Simulation summary

When CsHg3Cl6 (I4/mmm, No. 139) is calculated with r2SCAN+rVV10 (remark: the magnetic order is undecided), the maximum local magnetic moment is 0.19 μ_B, the saturation magnetization is 0.01 T, the abs(P(EF)) is 62 % and the FM stabilisation energy against the most favourable competing order is 0.0 meV per magnetic atom.
When Ta3Rh2Si3 (Cmcm, No. 63) is calculated with DFT-PBE, the enthalpy of formation is -0.71 eV atom⁻¹.
We ran r2SCAN+rVV10 on WSe3Br6 (P-3, No. 147) and found that its cell volume per atom is 32.0 Å^3/atom.
We ran DFT-r2SCAN on LaGdBi (I4/mmm, No. 139) and found that its bulk modulus is 53 GPa.
When Cs2NiPdCl6 (Fm-3m, No. 225) is calculated with r2SCAN+U, the net magnetic moment μ is 0.00 μ_B/atom.
We ran DFT-r2SCAN on Na3Mn2O5 (P-1, No. 2) and found that its calculated minimum direct band gap is 0.93 eV.
We ran DFT-r2SCAN on Li2MgSiO4 (I-4) and found that its calculated minimum direct band gap is 6.24 eV.
We ran DFT-r2SCAN on Mn4GeSe2 (I4/mmm, No. 139) and found that its calculated minimum direct band gap is 1.00 eV.